First-principles data

PdSe2O5 (C2/c), Cl on O's site, site 8f at 0.13 0.23 0.13 by DD-RSH-CAM → (+1/0) donor level above the valence band 3.24 eV, (+1/0) donor level below the conduction band 1.55 eV, (0/-1) acceptor level above the valence band 3.60 eV, (0/-1) acceptor level below the conduction band 1.19 eV
Ba2MgIn6(10-11) surface (P-3m1, No. 164), 2 In termination above In by r²SCAN → work function Φ 3.79 eV
MnP4 (Cc), (110) surface, ending in P over P and MnP and, on the other side, ending in P over P, P, P and MnP2 by r²SCAN → average surface formation energy 1.39 J/m2, average isotropic surface stress (positive = tensile) 2.2 N/m
LaAlO3, H migration by the interstitial mechanism, rhombohedral, charge -1 by r²SCAN (remark: this method missed its lab check) → E_mig (within the (0 0 1) plane) 1.12 eV
Ir4ZnB3 (Pmmm), (001) surface, ending in half a plane of Zn over Ir, B and Ir by r²SCAN → work function Φ 3.86 eV
In4As3P (Pmm2), (001) surface, ending in half a plane of In over 2 As, from the bulk band edges by r2SCAN+rVV10 → E_vac − E_CBM 4.42 eV
CdS0.5Se0.5 (P63mc), random alloy by HSE06 → calculated energy gap including spin-orbit interaction 1.77 eV, calculated bowing constant of the band gap 0.23 eV, band gap bowing with SOC 0.31 eV
ZnGe0.107Si0.893As2 (I-42d), random alloy by HSE06 → calculated bandgap 1.77 eV
m-ZrO2, Ca–Ti defect pair (Ca_Zr–Ti_Zr) by r²SCAN → pairing energy for Ca_Zr^-2 + Ti_Zr^0 → (Ca_Zr–Ti_Zr)^-2 (energy released on pairing) 0.29 eV, pairing energy for Ca_Zr^-2 + Ti_Zr^-1 → (Ca_Zr–Ti_Zr)^-3 (energy released on pairing) -0.25 eV
MgCd4Se5(01-120) surface (R3m, No. 160), MgCd4Se5 termination above MgCd4Se5 by r2SCAN+rVV10 → average surface formation energy 0.50 J/m2, average isotropic surface stress (positive = tensile) 0.2 N/m
B2 CsI(211) surface, half a plane of CsI termination above CsI, from the bulk band edges by HSE06 → ionization potential 5.82 eV; vs experimental value: CsI (Pm-3m): ionisation energy 6.4 eV (photoemission threshold)
TaMoO4(111) surface (Cmmm, No. 65), 2 O termination above TaMo by r2SCAN+U → scalar surface stress ½ Tr f (positive if tensile) 0.9 N/m